DFT results

Task: estimate the r2SCAN result for the Ba3Sn2 (100) surface (space group P43212, No. 96) (t_film = 13.1 Å).
Answer: surface formation energy 0.60 J m-2

Q: What does PBEsol give for the VMo (110) surface (space group P4/nmm, No. 129) (t_film = 10.8 Å)?
A: The theoretical energy band gap is 0.00 eV.

Task: estimate the PBEsol result for W-site Hf in WMo5Co7 (space group R3m, No. 160) (site fraction 1/4).
Answer: substitution energy -0.85 eV

Q: What does PBEsol give for the Nb2VAu2 (001) surface (space group I4/mmm, No. 139) (t_film = 15.2 Å)?
A: The surface formation energy is 1.66 J m-2.

Task: estimate the r2SCAN result for Co substituting for Al in Ti3AlC (space group C2/m) (1 in 7).
Answer: a 5.881 Å, lattice parameter b 5.884 Å, c-axis length 4.160 Å, average bond length at the dopant site (12 nearest neighbors) 2.901 Å and relative variation of the volume per atom -0.519 %

Task: estimate the r2SCAN result for TiMnAl2 (space group P4/mmm).
Answer: magnetic moment 1.05 μB per atom

Q: What does r²SCAN0 give for Ag-site Hg (3-fold site) in Ca2RuAg3O6 (space group C2/m, No. 12) (site fraction 1/9) (remark: not the ground state; doubtful: the k-mesh, or the interpolation on it, may be too coarse)?
A: The theoretical widest gap in the density of states around E_F is 1.192 eV and the theoretical HOMO-LUMO gap is 0.203 eV.

Q: What does PBEsol give for W substituting for Ge (site 2 of 3) in CaGe2O5 (space group P-1) (1 in 12) (remark: doubtful: the moment doesn't fit the electron count, so bands are partly filled on this k-mesh)?
A: The theoretical widest gap in the density of states around E_F is 2.510 eV and the theoretical HOMO-LUMO gap is 0.000 eV.

Q: What does HSE06 give for the (001) surface of Ni3In4 (space group C2/m) (14.7 Å film)?
A: The theoretical energy band gap is 0.00 eV.

Task: estimate the LDA result for the NiCuAl2 (110) surface (space group Fm-3m, No. 225) (t_film = 10.3 Å).
Answer: work function 4.88 eV

Task: estimate the LDA result for a neutral Y vacancy in Y2CI2 (space group P-3m1) (45-atom cell, from the pure elements) (remark: doubtful: it includes the strain energy of another functional's geometry).
Answer: E_form 6.72 eV

Task: estimate the LDA+U result for Sc-site Li in thortveitite (Sc2Si2O7) (space group C2/m, No. 12) (site fraction 1/8).
Answer: net spin magnetic moment per cell 2 μB and largest atomic spin magnetic moment 0.457 μB

Task: estimate the mBEEF result for Al-site Be in Ta3Al2C (space group P4132, No. 213) (site fraction 1/8).
Answer: substitution energy 0.50 eV

Task: estimate the PET-OMat-S (machine-learned potential) result for CoCuSn6 (space group R-3, No. 148).
Answer: G_Hill 13.62 GPa, isotropic Young's modulus in the Voigt–Reuss–Hill (VRH) scheme 37.87 GPa, c11 83.12 GPa, c12 58.39 GPa, c13 50.44 GPa and c33 56.07 GPa

Q: What does r2SCAN give for a neutral Ca-on-Ba antisite defect in Ba2CaRuO6 (space group I4/m, No. 87) (supercell size: 30 atoms, reference: pure elements) (remark: not the ground state; doubtful: it includes the strain energy of another functional's geometry)?
A: The E_form is 0.69 eV.

Task: estimate the HSE06 result for the Sr2OTe (010) surface (space group Cmcm, No. 63) (t_film = 14.6 Å).
Answer: theoretical minimum vertical band gap 1.389 eV

Q: What does r2SCAN give for Mg2CdHg2Te5 (space group C222)?
A: The heat of formation is -0.61 eV atom⁻¹.

Q: What does r2SCAN give for Pt-site Co in Sr2PtH4 (space group I4/mmm, No. 139) (site fraction 1/5) (remark: doubtful: differences from other cells or methods may come from unequal k-meshes, smearings or other settings)?
A: The largest atomic spin magnetic moment is 1.125 μB.

Task: estimate the r²SCAN+SOC result for P substituting for Se (site 4 of 7) in NbW3Se7Te (space group P3m1) (1 in 21) (remark: doubtful: it includes the strain energy of another functional's geometry).
Answer: substitution energy 1.50 eV

Q: What does PBEsol give for CaSc4Zn5 (space group P4/mmm, No. 123)?
A: The density of states within about 0.2 eV of the Fermi energy is 0.830 states/eV per atom.

Task: estimate the r2SCAN result for Hf2PtNiSi2 (space group R3m, No. 160).
Answer: V/N 17.3 A^3/atom

Q: What does r2SCAN give for the RbCeSe2 (11-20) surface (space group R-3m, No. 166) (t_film = 4.3 Å) (remark: doubtful: the cell isn't fully relaxed)?
A: The ionisation energy is 3.40 eV.

Task: estimate the r2SCAN result for a neutral P vacancy in InGa3P2Sb2 (space group P-4m2) (32-atom cell).
Answer: mean radial displacement of the defect's first coordination shell (positive outward) -0.288 Å and maximum atomic displacement in the host lattice 0.433 Å

Task: estimate the HSE03 result for SiTe2 (space group P21/c, No. 14).
Answer: theoretical minimum vertical band gap 1.837 eV

Q: What does MGGAC give for the ordered InP0.5As0.5 (110) surface (space group Pmn21, No. 31) (t_film = 8.2 Å)?
A: The electron affinity χ is 3.96 eV.

Task: estimate the SevenNet-0 (machine-learned potential) result for the (11-20) surface of HfZrO (space group P3m1) (6.5 Å film).
Answer: surface formation energy 1.53 J m-2

Task: estimate the PBEsol result for the ordered Ge0.75Si0.25 (001) surface (space group P21/m, No. 11) (13.0 Å slab, dangling bonds saturated with H).
Answer: theoretical minimum vertical band gap 0.426 eV

Task: estimate the PBEsol result for the SrCoZnP (101) surface (space group P4/nmm, No. 129) (t_film = 10.6 Å).
Answer: mean NN distance 2.438 Å, vertical distance between the film's topmost and bottommost nuclei 9.598 Å and shortest interatomic contact 2.088 Å

Task: estimate the PBEsol result for a (001)-oriented film of Ta3Mo (t_film ≈ 11 Å, surface ∥ parent {332}_cubic).
Answer: work function 4.03 eV

Task: estimate the vdW-DF3-opt2 result for the Y3IrAg2 (10-10) surface (space group P-3m1, No. 164) (t_film = 17.1 Å) (remark: doubtful: it includes the strain energy of another functional's geometry).
Answer: surface formation energy 1.25 J m-2

Task: estimate the HSE06 result for MgCd3TeSe3 (space group R3m).
Answer: Debye temperature from elastic constants 191.3 K

Task: estimate the HSE06 result for Rh-site Au in TiIr6Rh (space group Fm-3m, No. 225) (site fraction 1/4).
Answer: density of states within about 0.4 eV of the Fermi energy 0.612 states/eV per atom